{"compound": "MoSiC2", "space_group": "P-4m2, No. 115", "system": "(001)-plane biaxial strain: +3%", "method": "PET-OMAD-S (machine-learned potential)", "energy relative to the unstrained cell [meV/atom]": 12.73, "mean in-plane stress, positive in tension [GPa]": 5.804}
{"compound": "HfGeO4", "space_group": "I41/a", "system": "+4.5% shear strain between [100] and [001]", "method": "CHGNet 0.3.0 (machine-learned potential)", "energy relative to the unstrained cell [meV/atom]": 3.597, "shear stress [GPa]": 2.373}
{"compound": "Pb2GeS3", "space_group": "P-3m1, No. 164", "system": "(0001)-plane biaxial strain: +1.2%", "method": "SevenNet-l3i5 (machine-learned potential)", "energy relative to the unstrained cell [meV/atom]": 1.720, "mean in-plane stress, positive in tension [GPa]": 0.929}
{"compound": "ordered In0.25Al0.75P", "space_group": "P3m1, No. 156", "system": "+3% biaxial strain in (11-20), no Poisson relaxation", "method": "CHGNet 0.3.0 (machine-learned potential)", "energy relative to the unstrained cell [meV/atom]": 16.16, "mean in-plane stress, positive in tension [GPa]": 3.732}
{"compound": "gamma-Si3N4", "system": "shear strain of +5.4% between the [001] and [110] directions", "method": "AM05", "energy relative to the unstrained cell [meV/atom]": 25.40, "shear stress [GPa]": 18.06}
{"compound": "FeNbSe4", "space_group": "Cm, No. 8", "system": "(100)-plane biaxial strain: +1%", "method": "r²SCAN", "remark": "doubtful: it includes the strain energy of another functional's geometry", "energy relative to the unstrained cell [meV/atom]": -4.142}
{"compound": "HfMo5CN5", "space_group": "P3m1, No. 156", "system": "(11-20)-plane biaxial strain: -1.5%", "method": "PET-OMAD-S (machine-learned potential)", "energy relative to the unstrained cell [meV/atom]": 8.769, "mean in-plane stress, positive in tension [GPa]": -9.427}
{"compound": "Na4AsBr", "space_group": "I4/mmm, No. 139", "system": "(001)-plane biaxial strain: -3%", "method": "LDA", "energy relative to the unstrained cell [meV/atom]": 7.756, "mean in-plane stress, positive in tension [GPa]": -1.606}
{"compound": "Ca2TiGeN4", "space_group": "I-4, No. 82", "system": "[100] axis strained by -3%, remaining dimensions unchanged", "method": "PET-OMAD-S+D3(BJ) (machine-learned potential)", "energy relative to the unstrained cell [meV/atom]": 10.74, "uniaxial stress, positive in tension [GPa]": -8.943}
{"compound": "Pt3S2Se4", "space_group": "P3m1, No. 156", "system": "(0001)-plane biaxial strain: +0.5%", "method": "r2SCAN+D3(BJ)-ATM", "remark": "doubtful: it relaxed to a cell whose proportions differ from the given one's by over 8%", "energy relative to the unstrained cell [meV/atom]": 0.588, "mean in-plane stress, positive in tension [GPa]": 0.892}
{"compound": "Cu2InGaO4", "space_group": "P-6m2", "system": "-0.75% uniaxial strain along [0001]", "method": "r2SCAN+D4", "energy relative to the unstrained cell [meV/atom]": 0.753, "uniaxial stress, positive in tension [GPa]": -2.632}
{"compound": "3R-WS2", "system": "under uniaxial strain of -1% in the [0001] direction", "method": "MACE-MPA-0+D3(BJ) (machine-learned potential)", "energy relative to the unstrained cell [meV/atom]": 0.242, "uniaxial stress, positive in tension [GPa]": -0.472}